Computed values

formula  system  method  remark  lowest unoccupied level of the slab (after the step, with any gaseous product gone, relative to vacuum) [eV]
amorphous SiO₂ with a surface OH density of 4.1 nm⁻²  reaction O-H* + O-Al(OiPr)2* → (O)2Al(OiPr)* + iPrOH (later ligand exchange; following O-H* + Al(OiPr)3 → O-Al(OiPr)2* + iPrOH; the grafted Al is bonded to one O and one OH of the surface), 1.45 nm² cell  HSE06-D3(BJ)//r2SCAN+rVV10  one patch of a glass that a learned potential made  -1.57
H-Ge(111) surface with each top Ge atom singly terminated  etch step (*Ge)GeH3 + H2O(g) → *GeH + GeH3(OH)(g) (H2O breaking the last Ge-Ge back bond), 1.25 nm² cell  r2SCAN+rVV10  its k-points omit Γ, so the gap may be too wide  -3.20
Si(100)(2×1) with two I atoms per dimer (one on each Si)  etch step (*Si)2(*SiI)SiI + HF(g) → (*Si)2(*SiI)SiF + HI(g) (HF replacing I), 1.18 nm² cell  HSE06-D3(BJ)//r2SCAN+rVV10  includes the strain of a crowded layer; its k-points omit Γ, so the gap may be too wide  -4.08
hydroxylated α-Al₂O₃(0001) surface with 15.3 nm⁻² of bridging OH  reaction O-H* + Si(NMe2)4 → O-Si(NMe2)3* + HNMe2 (first ligand exchange), 1.37 nm² cell  HSE06-D3(BJ)//r2SCAN+rVV10  -  -0.71
β-phase Si₃N₄ (101̄0) surface functionalized with NH₂ at 4.5 groups/nm² and NH at 4.5 groups/nm²  etch step (*N)SiF3 + HF(g) → *NH + SiF4(g) (HF breaking the last Si-N back bond; once the site has reacted with 2 HF; the site also has a dative bond to *NH2), 1.32 nm² cell  HSE06-D3(BJ)//r2SCAN+rVV10  -  -0.87
otherwise clean AlN(10-10)  reaction NH3(g) + C2H5* → NH2* + C2H6(g) (exchange with a surface group; the molecule's H atom bonds to the surface group's C atom, and the rest of the molecule stays on the surface) at a surface Al atom, a neighbouring N bears H, 1.23 nm² cell  HSE06-D3(BJ)//r2SCAN+rVV10  its k-points omit Γ, so the gap may be too wide  -1.80